DFT results

At the r2SCAN+rVV10 level, a substrate-free HfO₂ film with a thickness of 5 cation layers, cut parallel to the (111) plane of the polar Pca21 crystal (polar axis c, bare) (remark: not checked against measurements) shows a spacing between cation layers 1 and 2 (counted from the polarization's positive face) of 2.943 Å, a spacing between cation layers 2 and 3 (counted from the polarization's positive face) of 2.956 Å, a spacing between cation layers 3 and 4 (counted from the polarization's positive face) of 2.955 Å and a spacing between cation layers 4 and 5 (counted from the polarization's positive face) of 2.942 Å.
According to r2SCAN+rVV10, a free-standing (112) slab of tetragonal (P42/nmc) ZrO₂ with 8 cation layers (indexed on a 3.6 × 3.6 × 5.2 Å cell, 2×1 cell, bare) (remark: not checked against measurements; it may have no barrier to the lower form; only metastable) has a spacing between cation layers 1 and 2 (counted from the surface, mean of both faces) of 1.524 Å, a spacing between cation layers 2 and 3 (counted from the surface, mean of both faces) of 1.996 Å, a spacing between cation layers 3 and 4 (counted from the surface, mean of both faces) of 1.781 Å and a spacing between cation layers 4 and 5 (counted from the surface, mean of both faces) of 1.838 Å.